Computed values

Cs4SiTe4 (P-43m, No. 215), (100)-oriented surface / r2SCAN meta-GGA / specific surface energy: 0.05 J m⁻²
La2Rh3Ge (R-3m, No. 166), (10-11)-oriented surface / GGA-PBEsol / specific surface energy: 1.38 J m⁻²
CaNbV2N5 (Cmcm, No. 63), (110)-oriented surface / r2SCAN meta-GGA / specific surface energy: 1.12 J m⁻²
rock-salt tin(II) sulfide, (100)-oriented surface / r2SCAN+rVV10 / specific surface energy: 0.30 J m⁻²